Zr3IrGa5 (space group P-62m, #189) by DFT-HSE06 → computed band gap 0.00 eV
(110) Hf5C4N surface (space group C2/m, #12), t_film = 12.3 Å by DFT-r2SCAN → computed band gap 0.00 eV